DFT results

| compound | symmetry | system | method | remark | result |
|---|---|---|---|---|---|
| CuNbO3 | R-3 | - | PBEsol | doubtful | directional harmonic mean hole mass ⟨1/mh*⟩⁻¹ 3.878 m_e |
| benzene I (C6H6) | - | (010) in-plane biaxial strain of +1.5% | rVV10 | - | directional harmonic mean hole mass ⟨1/mh*⟩⁻¹ 2.341 m_e; strain energy per atom 0.161 meV per atom; avg. in-plane stress (+ = tension) 0.175 GPa |
| Al3Ga5Te3Se5 | P3m1, No. 156 | P = 0.5 GPa | MVS | - | directional harmonic mean hole mass ⟨1/mh*⟩⁻¹ 0.404 m_e |
| Zn2SSe | R3m, No. 160 | P = 1.5 GPa | r2SCAN | - | directional harmonic mean hole mass ⟨1/mh*⟩⁻¹ 0.335 m_e |
| ZnCd2MgTe4 | R3m, No. 160 | -2.25% biaxial strain parallel to (0001), zero out-of-plane strain | PBEsol | - | directional harmonic mean hole mass ⟨1/mh*⟩⁻¹ 0.259 m_e; strain energy per atom 10.85 meV per atom; avg. in-plane stress (+ = tension) -2.359 GPa |
| double perovskite La2MgGeO6 | - | (0001) in-plane biaxial strain of -2% | WC | doubtful | directional harmonic mean hole mass ⟨1/mh*⟩⁻¹ 1.661 m_e |
| InGaS3 | R3m | - | vdW-DF2 | doubtful | directional harmonic mean hole mass ⟨1/mh*⟩⁻¹ 0.956 m_e |
| PbZn5Se6 | P3m1 | on the lattice of PbZn5S6 | r2SCAN+D3(BJ) | - | directional harmonic mean hole mass ⟨1/mh*⟩⁻¹ 0.486 m_e |